Calculated properties

GGA-PBEsol run on GaO₄V (space group Pnc2) finished: incompressibility = 191 GPa
MACE-MPA-0 (machine-learned potential) run on Si2GeO6 (space group C2) finished: incompressibility = 42 GPa
MACE-MPA-0 (machine-learned potential) run on Ca₂NiPdSr₆ (space group Amm2) finished: incompressibility = 17 GPa
r²SCAN run on Cd₃Hg₂S₂Se₄Zn (space group P1) finished: incompressibility = 56 GPa
GGA-PBEsol run on perovskite O₃ScY finished: incompressibility = 176 GPa
PET-MAD-S 1.6 (machine-learned potential) run on Ca₄PoTe₃ (space group Pm3̄m) finished: incompressibility = 40 GPa
r²SCAN run on BCNa (space group P6̄m2) finished: incompressibility = 143 GPa
GGA-PBEsol run on CGe₉ (space group Cm) finished: incompressibility = 78 GPa
PET-OMat-S (machine-learned potential) run on Hf3TiN4Se2 (space group Cm) finished: incompressibility = 145 GPa
SevenNet-0+D3(BJ) (machine-learned potential) run on In6PSb5 (space group C2) finished: incompressibility = 43 GPa
SevenNet-l3i5 (machine-learned potential) run on BaO₈SrW₂ (space group I4̄m2) finished: incompressibility = 51 GPa
PET-OMat-S (machine-learned potential) run on Os₃RuTa₁₂ (space group I4/mmm) finished: incompressibility = 230 GPa
MACE-MPA-0 (machine-learned potential) run on Cu₂IrMg₄ (space group R3̄m) finished: incompressibility = 61 GPa
MACE-MPA-0 (machine-learned potential) run on Cd2Zn3S4Se (space group I-4m2) finished: incompressibility = 58 GPa
MACE-MPA-0 (machine-learned potential) run on Cd₄SSe₃Te₂Zn₂ (space group Cm) finished: incompressibility = 40 GPa
r²SCAN run on CoCu₄Pt₅ (space group P4/mmm) finished: incompressibility = 214 GPa
MACE-MPA-0 (machine-learned potential) run on MnCo3 (space group I4/mmm) finished: incompressibility = 139 GPa
MACE-MPA-0 (machine-learned potential) run on Mg₆Sr₂Zn₃ (space group P6̄2m) finished: incompressibility = 29 GPa
GGA-PBEsol run on GaSn₂Y₂ (space group C2/m) finished: incompressibility = 69 GPa
GGA-PBEsol run on CsK2AsO4 (space group I-42m) finished: incompressibility = 34 GPa
PET-OMAD-S (machine-learned potential) run on Al₂Au₄Sr₃ (space group C2/m) finished: incompressibility = 55 GPa
MACE-MPA-0 (machine-learned potential) run on Bi₂HfO₂S₄Sr (space group P1) finished: incompressibility = 33 GPa
GGA-PBEsol run on Hf2MoSi2 (space group P4/mbm) finished: incompressibility = 184 GPa
GGA-PBEsol run on MgPd₃ (space group Fmmm) finished: incompressibility = 152 GPa
EAM (force field) run on CoNi₃Pt₄ (space group I4/mmm) finished: incompressibility = 219 GPa
GGA-PBEsol run on Li8TeSe3O16 (space group P2) finished: incompressibility = 78 GPa
GGA-PBEsol run on Cu₂GaNiSc₄ (space group R3̄m) finished: incompressibility = 100 GPa
HSE run on RbSrCl3 (space group P4/mbm) finished: incompressibility = 21 GPa
GGA-PBEsol run on BaCo₄P₄Y (space group P4/mmm) finished: incompressibility = 122 GPa
MACE-MPA-0 (machine-learned potential) run on CoF₈MgZn₂ (space group P1̄) finished: incompressibility = 95 GPa
PET-MAD-S 1.6 (machine-learned potential) run on AgAuPdSc (space group I4̄m2) (remark: doubtful: it relaxed to a cell whose proportions differ from the given one's by over 8%) finished: incompressibility = 113 GPa
PET-OMat-S (machine-learned potential) run on Ag₃CuP₄Se₄ (space group Pm) finished: incompressibility = 51 GPa